formula & case & method & remark & nuclear quadrupole coupling constant C_Q of ¹⁷O [MHz] & asymmetry parameter η of the electric field gradient tensor \\
\hline
underdense amorphous InGaZnO$_4$ of density 5.53 g/cm³ & O atom (bonded to 1 In and 2 Ga; 3.00 Å from the defect) at interstitial H (charge -1; as H on metal; nearest metals Zn at 1.6 Å, Zn at 1.7 Å, Zn at 2.9 Å, Zn at 3.1 Å and In at 3.3 Å) & DFT-r2SCAN & such values missed their lab check; a learned potential made the glass; usually not the lowest form at this charge & 6.13 & 0.32 \\